Simulation summary

Task: estimate the rev-vdW-DF2 result for the dissociation of adsorbed C₂H₅ into adsorbed CH₃CH and H on Mo/N-terminated β-Mo₂N(001) (remark: this method missed its lab check).
Answer: activation barrier from the adsorbed reactant 0.58 eV

Task: estimate the rev-vdW-DF2 result for the reaction MoO(CH3)* → MoO* + CH3* on Mo(110) (remark: this method missed its lab check).
Answer: activation barrier from the adsorbed reactant 0.37 eV

Q: What does rev-vdW-DF2 give for the reaction AlHF* → AlH* + F* on Ir(111) (remark: this method missed its lab check; a bond is so stretched that an adsorbate may be little more than its pieces; the top lies below the separated reactants or products)?
A: The activation barrier from the adsorbed reactant is 2.37 eV.

Q: What does rev-vdW-DF2 give for the decomposition step of surface-bound cyclic C(CH₂CH₃)(O)CCCHCH to cyclic C(CH₂CH₃)(O)CCCCH plus adsorbed H on Ru(101̄5) (remark: this method missed its lab check)?
A: The activation barrier from the adsorbed reactant is 0.75 eV.

Q: What does rev-vdW-DF2 give for the reaction CoCp(CO)* → Co(CO)* + (Cp)* on Co/Si-terminated CoSi(100) (remark: this method missed its lab check)?
A: The activation barrier from the adsorbed reactant is 1.27 eV.

Task: estimate the rev-vdW-DF2 result for CHNH(ads) → HCN(ads) + H(ads) on Al-terminated γ-TiAl(110) (remark: this method missed its lab check).
Answer: activation barrier from the adsorbed reactant 0.45 eV

Q: What does RPBE//rev-vdW-DF2 give for the reaction Ni(iPr-amd)* → Ni* + iPr-amd* on Ni-terminated δ-Ni2Si(100) (axes b < a < c) (iPr-amd: N,N'-diisopropylacetamidinate)?
A: The activation barrier from the adsorbed reactant is 0.19 eV.

Q: What does optB88-vdW//rev-vdW-DF2 give for Rh(CH₂CHCH₂)_ad → Rh(CH₂CCH₂)_ad + H_ad on RhSi(011) (MnP-type, Si-terminated, axes b < a < c) (remark: the same calculation in rev-vdW-DF2 missed its lab check; the barrier may be too low, as DFT didn't follow the whole path)?
A: The activation barrier from the adsorbed reactant is 1.53 eV.

Q: What does rev-vdW-DF2 give for the elementary step SiH₄(ad) → SiH₃(ad) + H(ad) on acac-modified Rh(111) (ligand density 1.9 nm⁻²) (1.57 nm² cell, acac: acetylacetonate) (remark: this method missed its lab check on clean surfaces' barriers; an adsorbed state may be short-lived; it may split as it lands; the saddle is mainly another motion than the bond's breaking)?
A: The activation barrier from the adsorbed reactant is 0.03 eV.

Task: estimate the r2SCAN+rVV10//rev-vdW-DF2 result for the reaction AlCpI2* → AlI2* + (Cp)* on Al/Sc-terminated Al3Sc(111) (remark: the same calculation in rev-vdW-DF2 missed its lab check).
Answer: activation barrier from the adsorbed reactant 0.19 eV and energy of the transition state relative to the gas-phase reactant -2.19 eV

Task: estimate the RPBE//rev-vdW-DF2 result for AlH₂(CH₃)* → AlH(CH₃)* + H* on Al/Co-terminated CoAl(110).
Answer: activation barrier from the adsorbed reactant 0.01 eV and energy of the transition state relative to the gas-phase reactant -3.10 eV

Q: What does RPBE//rev-vdW-DF2 give for Al(N(CH₃)₂)* → Al* + N(CH₃)₂* on Al/Rh-terminated RhAl(110)?
A: The activation barrier from the adsorbed reactant is 1.75 eV.

Q: What does optB88-vdW//rev-vdW-DF2 give for SiF₃I* → SiF₂I* + F* on Ni/Si-terminated NiSi(111) (remark: the same calculation in rev-vdW-DF2 missed its lab check; only an estimate, as no saddle converged)?
A: The activation barrier from the adsorbed reactant is 0.41 eV and the energy of the transition state relative to the gas-phase reactant is -0.07 eV.

Task: estimate the r2SCAN+rVV10//rev-vdW-DF2 result for RuO₄_ads → RuO₃_ads + O_ads on aluminum-terminated RuAl(100) (remark: the same calculation in rev-vdW-DF2 missed its lab check; the surface itself rearranges; the barrier may be too low, as DFT didn't follow the whole path).
Answer: activation barrier from the adsorbed reactant 0.77 eV

Q: What does optB88-vdW//rev-vdW-DF2 give for the dissociation of MoO₂Cl₂* into MoOCl₂* and O* on Si-terminated hexagonal MoSi₂(101̄1) (remark: the same calculation in rev-vdW-DF2 missed its lab check; the barrier may be too low, as DFT didn't follow the whole path)?
A: The activation barrier from the adsorbed reactant is 0.97 eV and the energy of the transition state relative to the gas-phase reactant is -2.35 eV.

Q: What does optB88-vdW//rev-vdW-DF2 give for the reaction CNH* → CN* + H* on Al/Ni-terminated NiAl(110) precovered with 6.4 CN per nm² (0.94 nm² cell) (remark: the same calculation in rev-vdW-DF2 missed its lab check on clean surfaces' barriers; the layer rearranges into a higher form than its reference, and a lower one may exist)?
A: The activation barrier from the adsorbed reactant is 1.55 eV, the reverse activation barrier from the separately adsorbed products is 1.32 eV and the energy of the transition state less that on the clean surface, both relative to the gas is 1.24 eV.